{"formula": "AgZr7", "sg": "Fm-3m, #225", "xc": "r²SCAN", "reflectance (450 nm) [%]": 53, "reflectance (550 nm) [%]": 55, "reflectance (633 nm) [%]": 67, "reflectance (650 nm) [%]": 69}
{"formula": "Ga4RhSr", "sg": "Pmma, #51", "xc": "r²SCAN", "reflectance (450 nm) [%]": 60, "reflectance (550 nm) [%]": 59, "reflectance (633 nm) [%]": 59, "reflectance (650 nm) [%]": 59}
{"formula": "BaRhIrGa2", "sg": "P4/nmm", "xc": "r²SCAN", "reflectance (450 nm) [%]": 57, "reflectance (550 nm) [%]": 55, "reflectance (633 nm) [%]": 54, "reflectance (650 nm) [%]": 55}
{"formula": "Ru2UGd", "sg": "P4/mmm, #123", "xc": "r²SCAN", "reflectance (450 nm) [%]": 56, "reflectance (550 nm) [%]": 53, "reflectance (633 nm) [%]": 55, "reflectance (650 nm) [%]": 55}
{"formula": "ZnAu4Pd5", "sg": "P4/mmm, #123", "xc": "r²SCAN", "reflectance (450 nm) [%]": 52, "reflectance (550 nm) [%]": 57, "reflectance (633 nm) [%]": 62, "reflectance (650 nm) [%]": 62}
{"formula": "PdTlTeO6", "sg": "P-31c, #163", "xc": "r²SCAN", "reflectance (450 nm) [%]": 26, "reflectance (550 nm) [%]": 17, "reflectance (633 nm) [%]": 19, "reflectance (650 nm) [%]": 17}
{"formula": "Y2PdPt4Ga3", "sg": "P-4m2", "xc": "r²SCAN", "reflectance (450 nm) [%]": 46, "reflectance (550 nm) [%]": 52, "reflectance (633 nm) [%]": 56, "reflectance (650 nm) [%]": 57}
{"formula": "ZnNi4Sr2As3", "sg": "P-4m2, #115", "xc": "r²SCAN", "reflectance (450 nm) [%]": 37, "reflectance (550 nm) [%]": 49, "reflectance (633 nm) [%]": 60, "reflectance (650 nm) [%]": 60}